Calculated properties

Calculations on a bilayer of α-In2Se3-type In2Te3 (fourfold side down) sliding from AbBcA BaAcB to AbBcA CbBaC stacking (stacking notation starts at the bottom, capitals mark anions) with r2SCAN+rVV10 (remark: not checked against measurements; rough, as the gap is nearly or fully closed; a layer's own planes slip at some shifts, so it may keep its form only by symmetry) yield a change in the electrostatic potential step (vacuum above minus below) of -18.9 mV, a switchable 2D polarization (half the magnitude of the change in the vertical dipole per area) of 0.084 pC/m, an interlayer binding energy (in AbBcA CbBaC stacking) of 15.69 meV/Å² and a peak interlayer shear stress (out of AbBcA CbBaC stacking) of 321 MPa. With r2SCAN+rVV10, we obtain for an antiparallel bilayer of CdI2-type ZnBr2 sliding from AbC AcB to AbC BaC stacking (sites lettered from the bottom, anions in capitals) (remark: not checked against measurements) a change in the electrostatic potential step (vacuum above minus below) of -1.6 mV, a switchable 2D polarization (half the magnitude of the change in the vertical dipole per area) of 0.007 pC/m, an interlayer binding energy of 12.72 meV/Å², a 2D elastic constant C11 of one layer of 43.5 N/m and a 2D elastic constant C12 of one layer of 16.7 N/m.